{"compound": "Si(100)-(2×1), with one F on each dimer atom", "system": "one impact of a neutral 25 eV Ne atom, incident along the normal, on a line that passes 1.31 Å from Si 2.5 Å below the top and 0.63 Å from Si 3.9 Å below the top, slab at 0 K, depths below the host's highest atom, negative above it", "method": "r2SCAN molecular dynamics", "remark": "one trajectory, not a mean", "depth of the impinging particle after 532.7 fs of simulation time [Å]": 2.73}
{"compound": "bare germanium (100) with p(2×2) dimer buckling", "system": "one impact of a neutral 25 eV Ar atom, incident along the normal, on a line that passes 1.00 Å from Ge 1.6 Å below the top and 1.57 Å from Ge 3.0 Å below the top, slab at 0 K, depths below the host's highest atom, negative above it", "method": "r2SCAN molecular dynamics", "remark": "one trajectory, not a mean", "depth of the impinging particle after 41.8 fs of simulation time [Å]": 1.03, "depth of the impinging particle after 82.2 fs of simulation time [Å]": 1.72, "depth of the impinging particle after 165.6 fs of simulation time [Å]": 1.28, "depth of the impinging particle after 228.6 fs of simulation time [Å]": -0.26, "depth of the impinging particle after 300.6 fs of simulation time [Å]": -2.52}
{"compound": "fluorinated monoclinic HfO2(-111) at a coverage of 18.3 F nm⁻²", "system": "one impact of a neutral 50 eV Ar atom, incident at 75° from the normal, on a line that passes 0.66 Å from F 1.8 Å above the top and 1.29 Å from F 1.0 Å above the top, slab at 0 K, depths below the host's highest atom, negative above it", "method": "r2SCAN molecular dynamics", "remark": "one trajectory, not a mean", "depth of the impinging particle after 26 fs of simulation time [Å]": -3.69, "depth of the impinging particle after 30.1 fs of simulation time [Å]": -3.54, "depth of the impinging particle after 46.9 fs of simulation time [Å]": -2.98, "depth of the impinging particle after 54.7 fs of simulation time [Å]": -2.83, "depth of the impinging particle after 61.7 fs of simulation time [Å]": -2.96, "depth of the impinging particle after 77.5 fs of simulation time [Å]": -3.48}
{"compound": "restructured amorphous Si3N4 with fluorine and NH", "system": "one impact of a neutral 15 eV Ar atom, incident along the normal, aimed at a point 0.1 Å from the middle of the widest gap between the top atoms, on a line that passes 0.24 Å from H 1.7 Å below the top and 0.37 Å from N 2.5 Å below the top, slab at 0 K, depths below the host's highest atom, negative above it", "method": "r2SCAN molecular dynamics", "remark": "one trajectory, not a mean; a learned potential made the glass", "depth of the impinging particle after 1.3 fs of simulation time [Å]": -1.24, "depth of the impinging particle after 8.8 fs of simulation time [Å]": -0.60, "depth of the impinging particle after 16.3 fs of simulation time [Å]": 0.03, "depth of the impinging particle after 24.3 fs of simulation time [Å]": 0.65, "depth of the impinging particle after 29.4 fs of simulation time [Å]": 0.96, "depth of the impinging particle after 36.6 fs of simulation time [Å]": 1.28}